Computed values

| crystal | case | method | remark | result |
|---|---|---|---|---|
| a shorted capacitor of tetragonal (P4mm) BaTiO3 (001) between Pt(001) electrodes | 17 cation planes thick, ending in TiO2, fcc Pt strained to fit the film, abrupt single-domain model, with Sn in place of all the outermost cations at its top interface, polarized toward the top interface | r2SCAN+rVV10 | not checked against measurements | out-of-plane internal field E_int in the film (positive if parallel to the polarization) 3.4 MV/cm |
| baddeleyite (zirconia) | N incorporated on the O sublattice next to Al incorporated on the Zr sublattice, S = 1/2 center of charge -1 and roughly C1 symmetry, on the O site coordinated by 3 Zr at 2.09 Å on average | HSE06 | this charge is never the stable one | net spin magnetization summed over all Al sites 0.00 electrons; net spin magnetization summed over all N sites 0.88 electrons; net spin magnetization summed over all O sites 0.12 electrons; net spin magnetization summed over all Zr sites -0.01 electrons |
| intact Al–O bond close to the SiO2/polar-face Al0.25Ga0.75N interface | 0.1 Å into the amorphous SiO2 from interface 1, the metal face, (0001), of Al0.25Ga0.75N against SiO2, total charge 0, reaction: Al-O + H2 → Al-H + H-O | RPBE | one path at one site in one model; the reactants have a lower arrangement; not checked against measurements | energy change from the isolated neutral site and gaseous H2 to the initial state 0.66 eV |
| abstraction reaction Ta(CH3O)5 + OH → Ta(CH3O)4(HCHO) + H2O in the gas phase | - | collision theory for hard spheres 5 Å across | not checked against measurements; no saddle was found, and the real rate may be far lower | base-10 logarithm of an upper limit to the limiting high-pressure rate constant k_∞ in cm³ molecule⁻¹ s⁻¹ at 100 °C -9.3; base-10 logarithm of an upper limit to the limiting high-pressure rate constant k_∞ in cm³ molecule⁻¹ s⁻¹ at 200 °C -9.2; base-10 logarithm of an upper limit to the limiting high-pressure rate constant k_∞ in cm³ molecule⁻¹ s⁻¹ at 300 °C -9.2; base-10 logarithm of an upper limit to the limiting high-pressure rate constant k_∞ in cm³ molecule⁻¹ s⁻¹ at 400 °C -9.1 |
| a-InGaZnO (In:Ga:Zn = 2:1:2) | O atom (bonded to 2 Ga and 1 Zn; 2.65 Å from the defect) at an O vacancy holding one H (charge +1; as H on metal; the missing O was bonded to 2 In and 1 Zn; nearest metals In at 2.0 Å, Zn at 2.1 Å, In at 2.1 Å, Zn at 2.9 Å and Ga at 3.6 Å) | HSE06 on r2SCAN geometries | such values missed their lab check; a learned potential made the glass | ¹⁷O quadrupolar coupling constant C_Q 6.21 MHz |
| single Cl atom inserted into amorphous W2C | in one cell, at the most stable site, with nearby atoms W 2.36, W 2.36, W 2.44, W 2.50, C 2.63, W 2.88 Å away, without zero-point energy | r²SCAN | not checked against measurements; a site's energy may be too low, if the glass itself settled; a most stable site has a host atom moved to another place, and a lower one may have been missed; a learned potential made the glass | solution energy per atom at the most stable site relative to Cl2 gas 1.24 eV |
| amorphous oxide of In and Zn in the atomic ratio 1:5 | Zn atom (bonded to 4 O; 2.87 Å from the defect) at interstitial H (charge -1; as H on metal; nearest metals Zn at 1.6 Å, Zn at 1.7 Å, Zn at 2.9 Å, Zn at 3.2 Å and Zn at 3.2 Å) | HSE06 on r2SCAN geometries | such values missed their lab check; a learned potential made the glass; usually not the lowest form at this charge; includes a lasting rearrangement of the glass | nuclear quadrupole coupling constant C_Q of ⁶⁷Zn 8.7 MHz |
| free-standing wurtzite (P6_3mc) ZnO(0001) slab with 7 cation layers | 2×2 cell, with 2 × (OH⁻ added on the positive face and H⁺ added on the negative face), doped with 1 Ga for Zn and 1 N for O per 36 Å² cell, dopants in the outermost cation layer at the polarization's negative face | one-shot HSE06 on r2SCAN+rVV10 orbitals and geometries | not checked against measurements | solution energy (taking up β-Ga2O3 and NH3 and giving off wurtzite ZnO and H2O) -0.008 eV per Ga |
| amorphous oxide of In and Ga in the atomic ratio 1:5 | O atom (bonded to 1 In and 2 Ga; 3.56 Å from the defect) at interstitial H (charge -1; as a hydroxyl; nearest metals Ga at 2.6 Å, In at 2.7 Å, Ga at 2.8 Å, Ga at 2.9 Å and Ga at 3.2 Å) | LAK on r2SCAN geometries | such values missed their lab check; a learned potential made the glass; metals trap two of the electrons, and in HSE06 such forms are almost never as stable as charge +1; includes a lasting rearrangement of the glass | ¹⁷O quadrupolar coupling constant C_Q -3.86 MHz |
| an Al vacancy near the interface of pseudomorphic Al0.25Ga0.75N on GaN(0001) | 3.5 Å into the Al0.25Ga0.75N from interface 2, the N face, (000-1), of GaN against Al0.25Ga0.75N, at a site bonded to 4 N | HISS | one site in one model; shallow levels aren't counted; the defect moves or rebonds away from this site; a broken-symmetry spin state | energetically favoured charge state with E_F at the top of the GaN valence band 4 e; charge state with the lowest formation energy for E_F at the CBM of GaN -3 e |
| pristine TiC(100) | ordered monolayer of the phosphonic acid C4H11O3P (R-PO(OH)2 → RPO3H* + ½ H2, R = butyl) | rev-vdW-DF2 | not checked against measurements; a small difference, which magnifies errors | incremental reaction energy per added molecule (3.06 → 3.57 nm⁻², negative if exothermic) -2.3 eV; incremental reaction energy per added molecule (3.57 → 4.29 nm⁻², negative if exothermic) -1.9 eV |
| one H atom on a suspended h-BN monolayer with an SW defect | transition state for passage through the defect, whose two faces differ after relaxation, one taken as the upper | r2SCAN+rVV10 | the atom heals the defect | total spin magnetic moment 1 μB |
| hydroxylated wurtzite ZnO(0001) (5.6 bridging OH/nm²) | Cl atom (in AlCl2; bonded to Al, and to Zn of the surface) of reacted AlCl3 (split into AlCl2 (on O and Zn) and Cl (on Zn)), surface concentration Γ = 0.92 nm⁻² | PBEsol ΔSCF on r2SCAN+rVV10 geometries | not checked against measurements; the slab has an unscreened polarization field; other products may be lower | chemical shift ΔE_b of the chlorine 2p3/2 binding energy relative to chlorine bonded to aluminum in AlCl3 vapour -3.67 eV |
| unsupported 6-cation-layer Hf0.5Zr0.5O2 (010) slab cleaved from the monoclinic P21/c phase | clean slab, biaxial strain ε = +3%, Hf planes alternating with Zr planes | HSE06 on r2SCAN+rVV10 geometries | this method missed its lab check; the k-mesh can miss a band edge | ionisation energy from the bulk band edge (mean of both faces) 8.89 eV |
| OCHCH2CO* → OCCH2CO* + H* on Ir(100) | - | harmonic transition-state theory on RPBE//rev-vdW-DF2 | - | 200 °C forward rate constant, log10(k/s⁻¹) 10.5; 300 °C forward rate constant, log10(k/s⁻¹) 11.0; 400 °C forward rate constant, log10(k/s⁻¹) 11.3; base-10 logarithm of the per-site reverse rate constant in s⁻¹ at 300 °C and unit coverages 5.3 |
| zinc-blende indium phosphide | Sn incorporated on the In sublattice next to O incorporated on the P sublattice, lowest formation energy configuration for each q | r²SCAN | - | Ω_rel at q = 0 -15.6 Å^3; rate of change of formation energy with (001) in-plane biaxial tensile strain at charge 0 61 meV/%; strain derivative of the defect formation energy for uniaxial stress along [110] (tensile strain positive), charge state 0, minimum over defect orientations -14 meV/%; maximum ∂E_form/∂ε over orientations, uniaxial tension along [110] with lateral relaxation, charge state 0 74 meV/% |
| reaction CH3CH2I* → CH3CHI* + H* on Ru(0001) precovered with 0.6 p-cymene per nm² | 1.59 nm² cell, cymene: p-cymene | harmonic transition-state theory on RPBE//rev-vdW-DF2 | only an estimate, as no saddle converged; further bonds break past the saddle | 200 °C forward rate constant, log10(k/s⁻¹) -3.6; 300 °C forward rate constant, log10(k/s⁻¹) -0.7; 400 °C forward rate constant, log10(k/s⁻¹) 1.4 |
| gaseous Ru(OOH)F4 | - | PBE0-D3(BJ)//ωB97X-D3(BJ) | - | doublet–quartet energy difference E(doublet) − E(quartet) 4.8 kJ/mol |
| gaseous Mo(N(CH3)2)3(CH3) | - | r2SCAN-D4//ωB97X-D3(BJ) | a ground state's spin is unsure | spin-state energy of the triplet with respect to the singlet -7.7 kJ/mol |
| a free-standing (100) film of 6 cation layers cut from cubic (fluorite, Fm-3m) CeO2 | with 1 × (O replaced by 2 Cl) on each face per 29 Å² cell | one-shot HSE06 on r2SCAN+rVV10 orbitals and geometries | not checked against measurements; one-shot gaps come out too wide in this compound; the k-mesh can miss a band edge | electron affinity from the bulk CBM, averaged over both surfaces 5.13 eV |
| monoclinic HfO2(-111) slab with a hydroxylated surface, OH densities 2.3 per nm² (terminal) and 2.3 per nm² (bridging) | etch step *Hf + *OH + HF(g) + HF(g) → *Hf-F + HF(g) + H2O(g) (HF turning OH into H2O, with a second HF as the proton's relay), 1.31 nm² slab cell | ωB97M-V//r2SCAN+rVV10 | not checked against measurements; a better way to the gas may need less; no saddle was found | E_a,overall (largest rise from any state to a later one, incl. desorption) 2.40 eV |
| a-InGaZnO (In:Ga:Zn = 1:3:6) | O atom (bonded to 1 In, 1 Ga and 2 Zn; 2.39 Å from the defect) at an O vacancy with one H 2.4 Å away (charge -1; as H on metal; the missing O was bonded to 2 In, 1 Ga and 1 Zn; the metals nearest to the vacant site are In at 1.7 Å, Ga at 1.9 Å, Zn at 2.3 Å, In at 2.6 Å and Zn at 3.4 Å) | r²SCAN | not checked against measurements; a learned potential made the glass; it may ionize in a larger cell; metals trap two of the electrons, and in HSE06 such forms are almost never as stable as charge +1; without the cell's charged background, about 0.2 eV higher per unit of positive charge; with the core hole its sign may differ | O 1s binding energy shift in the initial-state approximation, relative to the O mean in the pristine film -0.23 eV; change in the atom's initial-state O 1s binding energy on introducing the defect 0.33 eV |
| Sc/W co-substituted rutile TiO2 (2 Sc and 1 W per 16 f.u., each replacing one Ti) | most stable ordering identified (Cm), optimized at zero stress | r2SCAN+rVV10 | not checked against measurements; the rutile cell can't hold a distortion that may lower it | greatest distance of any O atom from its ideal site 0.16 angstrom |
| calcium and hafnium co-doped AlN, hexagonal BN-like polymorph with planarity enforced, 8.33% and 8.33% of cation sites respectively | Al40Ca4Hf4N48 SQS supercell, one configuration, coherent with wurtzite (0001) at +2% biaxial strain | HSE06 on r2SCAN+rVV10 geometries | this method missed its lab check | theoretical band gap E_g (counting any defect levels) 2.9 eV |